Calculated properties

r2SCAN run on BaMgGa (P4/nmm), Sn substituting for Ga, 1 in 8 finished: lattice parameter a = 4.795 Å, unit cell dimension c = 8.071 Å, average of the 4 shortest interatomic distances from the doping site = 2.978 Å, change in average atomic volume = 1.283 %
r2SCAN run on Ti6CoS2 (P31m) finished: lattice parameter a = 6.723 Å, unit cell dimension c = 3.303 Å
HSE06 run on S4SiSr2 (Ama2, no. 40) finished: lattice parameter a = 9.798 Å, b-axis length = 10.23 Å, unit cell dimension c = 7.107 Å
HSE06 run on CsF8Re (P4/nmm, no. 129) finished: lattice parameter a = 7.972 Å, unit cell dimension c = 5.394 Å
r2SCAN run on Ga2MoNi3 (P4/mmm, no. 123) finished: lattice parameter a = 2.721 Å, unit cell dimension c = 9.909 Å, calculated density = 9.315 g/cm^3, ⟨d_NN⟩ = 2.509 Å, average distance from Mo to its 12 nearest neighbors = 2.663 Å
r2SCAN run on NaScP2S6 (Fdd2), Ge substituting for P, 12.5% Ge finished: lattice parameter a = 8.238 Å, b-axis length = 11.33 Å, unit cell dimension c = 21.88 Å, average of the 4 shortest interatomic distances from the doping site = 2.249 Å, change in average atomic volume = 0.617 %
r2SCAN run on AsGe2La6Te3 (P-1, no. 2) finished: lattice parameter a = 4.489 Å, b-axis length = 9.100 Å, unit cell dimension c = 10.15 Å
HSE06 run on MgO3Si post-perovskite (Cmcm, no. 63), Zr_Mg center, 1 in 12 finished: lattice parameter a = 2.685 Å, b-axis length = 9.235 Å, unit cell dimension c = 6.668 Å, average of the 8 shortest interatomic distances from the doping site = 2.278 Å, change in average atomic volume = 2.228 %
r2SCAN run on Mo2PtC (P-3m1), N substituting for C, 1 in 9 finished: lattice parameter a = 2.902 Å, unit cell dimension c = 7.080 Å, average of the 6 shortest interatomic distances from the doping site = 2.124 Å, change in average atomic volume = -0.281 %
HSE06 run on MgTe (R3m, no. 160), In_Mg center (site 1 of 3), 1 in 21 finished: lattice parameter a = 4.594 Å, unit cell dimension c = 33.62 Å, average of the 4 shortest interatomic distances from the doping site = 2.987 Å, change in average atomic volume = 1.109 %
r2SCAN run on AlAs2In5P4 (P-4m2, no. 115) finished: lattice parameter a = 4.170 Å, unit cell dimension c = 17.70 Å
r2SCAN run on Ag3Pt (Pm-3m, no. 221), Au_Pt center, 1 in 8 finished: lattice parameter a = 4.057 Å, average of the 12 shortest interatomic distances from the doping site = 2.887 Å, change in average atomic volume = 0.435 %
r2SCAN run on orthorhombic O3W (Pbcn, no. 60) finished: lattice parameter a = 7.577 Å, b-axis length = 7.708 Å, unit cell dimension c = 7.458 Å
PBEsol run on Co3Li2NbO8 (P63mc, no. 186), Sn_Co center, 1 in 6 finished: lattice parameter a = 5.776 Å, unit cell dimension c = 9.359 Å, average of the 6 shortest interatomic distances from the doping site = 2.066 Å, change in average atomic volume = 4.764 %
HSE06 run on Ba2F4O3W (Cc, no. 9), Br_O center (site 3 of 3), 1 in 12 finished: lattice parameter a = 12.20 Å, b-axis length = 9.281 Å, unit cell dimension c = 7.511 Å, average of the 2 shortest interatomic distances from the doping site = 2.576 Å, change in average atomic volume = 6.745 %
r2SCAN run on PtNi3Al4 (I4/mmm), In substituting for Al, 1 in 16 finished: lattice parameter a = 4.129 Å, unit cell dimension c = 11.90 Å, average of the 14 shortest interatomic distances from the doping site = 2.778 Å, change in average atomic volume = 1.827 %